DFT results

- Cd2Zn3S2Te3 (R3m), +1.6% biaxial strain in the (0001) plane: N12 calculated E_gap 0.37 eV
- Au3Ga3SSe5 (Cm, #8), fixed In3Ga3SSe5 cell: HSE06+D3(BJ) calculated E_gap 0.00 eV
- Mn6ZnGaSn4 (P6/mmm, #191): BLYP+SOC calculated E_gap 0.00 eV
- AuPdIn (C2/m, #12): SG4 calculated E_gap 0.00 eV
- CaMg5Sb4 (P-3m1, #164), fixed CaMg5As4 cell: HSEsol calculated E_gap 0.72 eV
- CaAg2GeS4 (I222, #23), +1.5% strain applied along the [100] axis: LDA calculated E_gap 0.00 eV
- α-Mg2C3: HISS calculated E_gap 2.76 eV
- YScO3 (Imma, #74), at a pressure of 10 GPa: HSE06 calculated E_gap 5.45 eV; vs lab value: YScO3 (phase not stated): band gap 5.8 eV (film, co-sputtered on Ge)
- Rb2AsPSe6 (Imm2, #44): optB88-vdW calculated E_gap 0.00 eV
- kesterite BeCu2SnS4: DD-RSH-CAM calculated E_gap 2.34 eV
- GaAl2As2Sb (Imm2), +2.4% biaxial strain in the (010) plane: BEEF-vdW calculated E_gap 0.59 eV
- AuSnSb (P3m1, #156), at a pressure of 1.5 GPa: r²SCAN calculated E_gap 0.00 eV
- CsRbThGeS4 (P2/m): HSE06 calculated E_gap 2.37 eV
- Cu2Ga2SeTe3 (C2): HSE06 calculated E_gap 1.30 eV
- Ba2OsBiO6 (R-3, #148), +0.75% strain applied along the [1-100] axis: HSE06 (remark: not the ground state) calculated E_gap 2.12 eV
- KSrSb (P63/mmc): r²SCAN calculated E_gap 0.93 eV
- BaMg2S3 (Immm, #71): GW (G0W0@r2SCAN) calculated E_gap 3.53 eV
- CaPtH4 (Immm, #71): LDA calculated E_gap 0.55 eV
- Y3Ag2 (Cmmm, #65): GGA-PBEsol calculated E_gap 0.00 eV
- Cs2HfCl4Br2 (C2/m, #12), +1% equibiaxial strain in (100): optB88-vdW calculated E_gap 3.62 eV
- B3 BeTe: GGA-PBEsol calculated E_gap 1.83 eV; vs lab value: band gap 2.8 eV (zinc blende, 300 K, indirect, optical reflection)
- Sr4CdHgAs4 (Cm, #8), -0.5% equibiaxial strain in (001): HSE06 calculated E_gap 0.87 eV
- chalcopyrite-type ZnGeP2, -1% equibiaxial strain in (001): HSE06 calculated E_gap 1.89 eV; vs lab value: unstrained ZnGeP2 (chalcopyrite, I-42d): band gap 2.2 eV (0 K, direct)
- Rb2AuI (P4/mmm, #123): SCAN calculated E_gap 2.13 eV